When the etch step (*O)3SiF + HF(g) + H2O(g) → (*O)2SiF2 + *OH + H2O(g) (HF breaking the Si-O back bond, with H2O as the proton's relay) on α-quartz SiO2(10-10) with 7.6 vicinal silanols per nm² (1.31 nm² surface cell) is calculated with RPBE//r2SCAN+rVV10 (remark: not checked against measurements; the reference surface relaxed to a lower form), the co-adsorption energy of both molecules before reaction (negative if bound) is -0.80 eV, the E_rxn, isolated reactants to isolated products is 0.74 eV, the most favorable ΔEr among the sites examined, with reactants and products both at infinite separation is -0.09 eV and the energy of the adsorbed product state with respect to the separated reactants is 0.68 eV.

When the etch step (*N)3Si(NH2) + HF(g) + H2O(g) → (*N)2SiF(NH2) + *NH + H2O(g) (HF breaking the Si-N back bond, with H2O as the proton's relay) on a-Si3N4 with 4.3 NH2/nm² and 4.3 NH/nm² (Si site with initial Si-N bond lengths of 1.73, 1.73, 1.79 and 1.79 Å, cleavage of the 1.79 Å bond, 1.16 nm² surface cell) is calculated with rev-vdW-DF2//r2SCAN+rVV10 (remark: not checked against measurements; one patch of a glass that a learned potential made; one site of one small amorphous model; the surface is metastable, as it has a lower form), the co-adsorption energy of the two reactant molecules (negative if bound) is -1.68 eV and the rxn energy (sep. reactants → sep. products, best site found) is -1.90 eV.

We ran HSE06-D3(BJ)//r2SCAN+rVV10 on the etch step (*Si)2Si(OH)2 + H2O(g) + H2O(g) → (*Si)Si(OH)3 + *SiH + H2O(g) (H2O breaking the Si-Si back bond, with a second H2O as the proton's relay; once the site has reacted with 1 H2O) on mono-H-terminated Si(111), one H per top-layer Si (1.15 nm² surface cell) (remark: not checked against measurements) and found that its co-adsorption energy of both molecules before reaction (negative if bound) is -0.95 eV.